We ran optB88-vdW//rev-vdW-DF2 on (CH₃)₃CNH₂ on Ru(0001) precovered with C6H10 (2,3-dimethylbutadiene) at 1.3 per nm² (1.59 nm² cell, dmbd: 2,3-dimethylbutadiene) (remark: the same calculation in rev-vdW-DF2 missed its lab check on clean surfaces; the clean surface's cell may differ in width) and found that its change in adsorption energy relative to the clean surface (positive = weaker binding) is 0.24 eV. We ran RPBE//rev-vdW-DF2 on Mo(CH₂CHCHCH₂)₃ on Mo(110) with 1.7 preadsorbed CH₂CHCHCH₂ per nm² (1.75 nm² of surface per periodic cell) (remark: the same calculation in rev-vdW-DF2 missed its lab check on clean surfaces; an adsorbed state may be short-lived) and found that its change in adsorption energy relative to the clean surface (positive = weaker binding) is 3.36 eV. We ran r2SCAN+rVV10//rev-vdW-DF2 on CH₃O on EtCp-precovered Rh(111) (1.9 EtCp/nm²) (1.57 nm² of surface per periodic cell) (remark: the same calculation in rev-vdW-DF2 missed its lab check on clean surfaces; the slab's lower magnetic state isn't used; the clean surface's cell may differ in width) and found that its change in adsorption energy relative to the clean surface (positive = weaker binding) is 0.16 eV.